First-principles data

tetragonal nickel indium antimonide (Ni$_{5}$InSb) [P4/mmm] was studied in DFT (r2SCAN), where its plasma frequency ω$_{p}$ equals 3.05 eV, its root-mean-square Fermi velocity equals 4.39 ×10⁵ m/s, its ρλ equals 25.9 ×10⁻¹⁶ Ω m², its minimum plasma energy ħω_p equals 2.69 eV, its largest principal plasma frequency equals 3.66 eV and its ρλ product along the best axis equals 19.4 ×10⁻¹⁶ Ω m². hexagonal Nb$_{6}$CoGa$_{2}$ intermetallic [P$\bar{6}$2m] was studied in DFT (r2SCAN) (remark: metallic, and in good metals electrons carry most of the heat), where its bulk-to-shear modulus ratio equals 2.18, its longitudinal sound velocity equals 5.98 km s⁻¹, its transverse elastic wave velocity v$_{t}$ equals 3.19 km s⁻¹, its average sound velocity equals 3.57 km s⁻¹, its θ$_{Debye}$ equals 416 K and its lower limit of lattice thermal conductivity equals 1.1 W m-1 K-1. orthorhombic NbV$_{5}$Cr$_{6}$ intermetallic [Immm] was studied in DFT (r2SCAN), where its theoretical band gap E$_{g}$ equals 0.0 eV. Within DFT (r2SCAN), Ca3PtGa3 [C2/m] is found to have a Pt 5d PDOS per atom integrated over occupied states of 9.1, a mean energy of the filled platinum 5d states measured from the Fermi level of -3.42 eV, a Ga 4s PDOS per atom integrated over occupied states of 1.4, a mean energy of the filled gallium 4s states measured from the Fermi level of -6.11 eV, a Ga 4p PDOS per atom integrated over occupied states of 2.7 and a mean energy of the filled gallium 4p states measured from the Fermi level of -1.97 eV. monoclinic thallium thorium neptunium telluride (Tl$_{3}$ThNp$_{2}$Te$_{6}$) [C2/m] was studied in r²SCAN+rVV10, where its net magnetic moment μ equals 0.0 Bohr magnetons per atom. SrLa2Ag2 [Cmcm] was studied in DFT (r2SCAN), where its interband contribution to ε$_{2}$ at 3 eV equals 7.8 and its interband contribution to ε$_{2}$ at 5 eV equals 4.8. triclinic lithium manganese chromium fluoride (Li$_{2}$MnCrF$_{6}$) [P1] was studied in r²SCAN+U, where its hole effective mass m$_{h}$* at 27° from the b* axis equals 6.4 m₀ and its hole band mass in a direction inclined at 16° to [001] equals 22 m₀. Within DFT (r2SCAN), orthorhombic La$_{5}$PtAg$_{2}$ intermetallic [Pbam] is found to have a reflectance at a wavelength of 450 nm of 48 %, a reflectance at a wavelength of 550 nm of 61 %, a reflectance at a wavelength of 633 nm of 63 % and a reflectance at a wavelength of 650 nm of 64 %. Within r²SCAN+rVV10, tetragonal zinc gallium aluminum telluride (ZnGaAlTe$_{4}$) [I$\bar{4}$] is found to have an E$_{hull}$ of 1 meV per atom, a cohesive energy of 3.14 eV/atom, a crystal density of 5.28 g/cc and a heat of formation with spin-orbit effects included of -0.489 eV/atom. trigonal calcium actinium indium bromide (CaAcInBr$_{6}$) [P$\bar{3}$1c] was studied in r²SCAN+rVV10, where its principal component of the electric field gradient at the calcium site equals 0.051 ×10²¹ V/m², its (V$_{xx}$ − V$_{yy}$)/V$_{zz}$ at the Ca site equals 0.00, its unsigned quadrupole coupling constant (QCC) of Ca equals 0.050 MHz, its maximum calcium nuclear quadrupole resonance (NQR) frequency equals 0.011 MHz, its principal component of the electric field gradient at the indium site equals 0.92 ×10²¹ V/m² and its (V$_{xx}$ − V$_{yy}$)/V$_{zz}$ at the In site equals 0.00. Within DFT (r2SCAN), tetragonal Y$_{4}$ScMg intermetallic [P4/mmm] is found to have a width of the hyperbolic frequency range of 0.00 eV and a mean imaginary part of the interband dielectric function from 800 to 2500 nm of 28. Within DFT (r2SCAN), BiZnInF6 [P312] is found to have a dE_g/dP of -317 meV/GPa, a theoretical dE_g/d ln V of 6.92 eV, a theoretical hydrostatic deformation potential of the lowest direct gap (dE/d ln V) of 6.44 eV and a bulk modulus (K) of 21.8 GPa.